* Sc₅Ge₄(100) (Pnma): r2SCAN work function 3.70 eV
* NaLi₃B₄C₄(0001) (P-3m1): r2SCAN+rVV10 work function 3.13 eV
* NiHf6Te8 (R-3), (10-11) surface, no spin: r2SCAN work function 4.20 eV
* Hf₅Pd₃(001) (P4/mmm): r2SCAN work function 4.36 eV
* Ni₃Al₂Si₃(010) (Pmmn), non-spin-polarized: r2SCAN work function 4.89 eV
* PrRhGe₂(131) (Cmcm): r2SCAN work function 3.96 eV
* TiAl₂Ge(110) (I4/mmm): LDA work function 4.19 eV
* TaCo3 (P63/mmc), (20-21) surface: r2SCAN work function 4.64 eV
* Sc₂Pt(101) (Pnma): r2SCAN work function 3.50 eV
* RhIrSb(001) (Pnma): r2SCAN work function 4.51 eV
* Mn₂FeRh₄Sb(110) (I4₁/amd): r2SCAN work function 4.66 eV
* K₂Mo₉N₁₂(0001) (P-31m): r2SCAN work function 1.61 eV